Simulation summary

Q: What does transition-state theory on optB88-vdW//r2SCAN+rVV10 give for the reaction O-H* + HfCp2Me2 → O-Hf(C5H5)2Me* + CH4 (HfCp2Me2 = bis(cyclopentadienyl)dimethylhafnium) at a full inhibitor layer of trimethoxy(propyl)silane (bound by Si(nPr)(OMe)3 + H* → SiC5H13O2* + CH4O; 2.5 per nm²), less one molecule per cell, on amorphous HfO2 with 6.7 OH per nm² (1.19 nm² cell, gas at 10 Pa) (remark: not checked against measurements; one patch of a glass that a learned potential made; with estimated vibrations)?
A: The Arrhenius activation energy for reaction from the adsorbed state (250 °C) is 1.33 eV, the log10 of the rate constant from the adsorbed state in s⁻¹ at 250 °C is -1.3, the log10 kr (reverse reaction, kr in s⁻¹) at 250 °C is -9.0 and the log10 of the reactive sticking probability at 250 °C is -7.9.

Task: estimate the LAK ΔSCF on r2SCAN geometries result for an O atom (neighbours Ga at 1.83 Å (which has 4 O), Ga at 1.85 Å (4 O), In at 2.23 Å (6 O); 2.88 Å from the defect) at an O vacancy holding one H (charge +1; as H on metal; the missing O was bonded to 1 In, 1 Ga and 1 Zn; nearest metals In at 1.8 Å, Zn at 2.5 Å, Ga at 2.6 Å, In at 3.2 Å and Zn at 3.4 Å) in amorphous In-Ga-Zn-O (In:Ga:Zn = 1:1:4) (remark: not checked against measurements; a learned potential made the glass; without the cell's charged background, about 0.2 eV higher per unit of positive charge).
Answer: O 1s core-level shift (CLS) from the mean O binding energy in the pristine film 0.83 eV